Simulation summary

| Compound | Space group | System | Method | Calculated widest gap near the Fermi level [eV] | Calculated gap between filled and empty levels [eV] |
|---|---|---|---|---|---|
| GaAlAsSb | P1, triclinic | Sb$_{As}^{×}$ defect (site 2 of 3), calculated in a cell of 36 atoms | evGW@r2SCAN | 1.171 | 1.171 |